formula & space group & functional & theoretical smallest valence-to-conduction band separation at the same k-point [eV] \\
\hline
Ba2Sr(PO4)2 & R-3m & HSE06 & 7.20 \\